Simulation summary

* hexagonal Nb2BAs in P6_3/mmc: r2SCAN avg. Bader charge (Nb) 1.35 e, avg. Bader charge (B) -1.60 e, avg. Bader charge (As) -1.09 e
* trigonal CeFeP2O8 in P-3: r2SCAN+U avg. Bader charge (Ce) 2.29 e, avg. Bader charge (Fe) 2.08 e, avg. Bader charge (P) 3.89 e, avg. Bader charge (O) -1.52 e
* Zn7In in Fm-3m: r2SCAN avg. Bader charge (Zn) -0.01 e, avg. Bader charge (In) 0.08 e
* NaInWF6 in P-31c: r2SCAN+U avg. Bader charge (Na) 0.91 e, avg. Bader charge (In) 0.99 e, avg. Bader charge (W) 2.73 e, avg. Bader charge (F) -0.77 e
* orthorhombic Sr3In3Sn8 intermetallic in Immm: r2SCAN avg. Bader charge (Sr) 1.37 e, avg. Bader charge (In) -0.15 e, avg. Bader charge (Sn) -0.46 e
* monoclinic K2GaPuBr6 (potassium gallium plutonium bromide) in P2_1/c: r2SCAN+U avg. Bader charge (K) 0.87 e, avg. Bader charge (Ga) 0.70 e, avg. Bader charge (Pu) 1.93 e, avg. Bader charge (Br) -0.73 e
* triclinic C12H16CoN6O2S2 in P-1: r2SCAN+rVV10 avg. Bader charge (Co) 1.46 e, avg. Bader charge (C) 0.45 e, avg. Bader charge (O) -1.25 e, avg. Bader charge (N) -1.35 e, avg. Bader charge (H) 0.21 e, avg. Bader charge (S) 0.14 e
* SrAu5Zn2 in Immm: r2SCAN avg. Bader charge (Sr) 1.49 e, avg. Bader charge (Au) -0.49 e, avg. Bader charge (Zn) 0.47 e
* triclinic Sb(CH3)(N3)2 in P-1: r2SCAN+rVV10 avg. Bader charge (Sb) 1.63 e, avg. Bader charge (C) -0.47 e, avg. Bader charge (N) -0.22 e, avg. Bader charge (H) 0.06 e
* cubic Hf4N (hafnium nitride) in Pm-3m: r2SCAN avg. Bader charge (Hf) 0.52 e, avg. Bader charge (N) -2.07 e
* tetragonal La2Au2Zn intermetallic in P4/mbm: r2SCAN avg. Bader charge (La) 1.52 e, avg. Bader charge (Au) -1.32 e, avg. Bader charge (Zn) -0.41 e
* rhombohedral CsK2Ag3P2 (cesium potassium silver phosphide) in R-3m: r2SCAN+rVV10 avg. Bader charge (Cs) 0.72 e, avg. Bader charge (K) 0.77 e, avg. Bader charge (Ag) -0.10 e, avg. Bader charge (P) -0.99 e
* La2MgIr3Al4 in P-4m2: r2SCAN avg. Bader charge (La) 1.53 e, avg. Bader charge (Mg) 1.49 e, avg. Bader charge (Ir) -3.29 e, avg. Bader charge (Al) 1.33 e
* SrNi3Sn2 in P63/mmc: r2SCAN avg. Bader charge (Sr) 1.37 e, avg. Bader charge (Ni) -0.33 e, avg. Bader charge (Sn) -0.18 e
* trigonal LaBa3Sb2O9 in P-3m1: r2SCAN avg. Bader charge (Ba) 1.60 e, avg. Bader charge (La) 2.10 e, avg. Bader charge (Sb) 2.70 e, avg. Bader charge (O) -1.37 e
* orthorhombic VPd5Cu4 intermetallic in Pmma: r2SCAN avg. Bader charge (V) 1.19 e, avg. Bader charge (Pd) -0.41 e, avg. Bader charge (Cu) 0.22 e
* triclinic C15H5BBr2Cl4F2N2O in P-1: r2SCAN+rVV10 avg. Bader charge (Cl) -0.15 e, avg. Bader charge (F) -0.86 e
* orthorhombic Y4AgS2 (yttrium silver sulfide) in Cmcm: r2SCAN avg. Bader charge (Y) 1.52 e, avg. Bader charge (Ag) -2.37 e, avg. Bader charge (S) -1.77 e
* orthorhombic Mn3As (manganese arsenide) in Cmcm: r2SCAN avg. Bader charge (Mn) 0.43 e, avg. Bader charge (As) -1.30 e
* Y2FeIn in P4/mmm: r2SCAN avg. Bader charge (Y) 1.41 e, avg. Bader charge (Fe) -1.48 e, avg. Bader charge (In) -1.34 e
* trigonal TaSeS in P-3m1: r2SCAN+rVV10 avg. Bader charge (Ta) 1.75 e, avg. Bader charge (Se) -0.79 e, avg. Bader charge (S) -0.96 e
* monoclinic BaPd2S4 (barium palladium sulfide) in P2_1/m: r2SCAN avg. Bader charge (Ba) 1.52 e, avg. Bader charge (Pd) 0.33 e, avg. Bader charge (S) -0.55 e
* monoclinic C10H8N12O2Zn2 in C2/c: r2SCAN+rVV10 avg. Bader charge (Zn) 1.30 e, avg. Bader charge (C) 0.60 e, avg. Bader charge (O) -1.28 e, avg. Bader charge (N) -0.69 e, avg. Bader charge (H) 0.28 e
* orthorhombic Mg5Rh6Ge (magnesium rhodium germanide) in Immm: r2SCAN avg. Bader charge (Mg) 1.59 e, avg. Bader charge (Rh) -1.37 e, avg. Bader charge (Ge) 0.29 e
* orthorhombic ZnScCrS4 (zinc scandium chromium sulfide) in Imma: r2SCAN avg. Bader charge (Zn) 1.00 e, avg. Bader charge (Sc) 1.88 e, avg. Bader charge (Cr) 1.44 e, avg. Bader charge (S) -1.08 e
* hexagonal Zr3PdAl3Ge2 (zirconium palladium aluminum germanide) in P-62m: r2SCAN avg. Bader charge (Zr) 1.37 e, avg. Bader charge (Pd) -3.20 e, avg. Bader charge (Al) 1.23 e, avg. Bader charge (Ge) -2.30 e
* tetragonal CrPd6Sb (chromium palladium antimonide) in P4/mmm: r2SCAN avg. Bader charge (Cr) 1.00 e, avg. Bader charge (Pd) -0.28 e, avg. Bader charge (Sb) 0.68 e
* monoclinic Cs2Ge3I8 in C2/m: r2SCAN+rVV10 avg. Bader charge (Cs) 0.83 e, avg. Bader charge (Ge) 0.78 e, avg. Bader charge (I) -0.50 e
* orthorhombic Ti5Sn2Sb (titanium tin antimonide) in Pbam: r2SCAN avg. Bader charge (Ti) 0.85 e, avg. Bader charge (Sn) -1.40 e, avg. Bader charge (Sb) -1.47 e
* Pt2Si in I4/mmm: r2SCAN avg. Bader charge (Pt) -0.79 e, avg. Bader charge (Si) 1.58 e
* CaZnGa4 in Cmcm: r2SCAN avg. Bader charge (Ca) 1.35 e, avg. Bader charge (Zn) -0.19 e, avg. Bader charge (Ga) -0.29 e
* triclinic La2FePtO6 (lanthanum iron platinum oxide) in P-1: r2SCAN+U avg. Bader charge (La) 2.15 e, avg. Bader charge (Fe) 1.51 e, avg. Bader charge (Pt) 1.51 e, avg. Bader charge (O) -1.22 e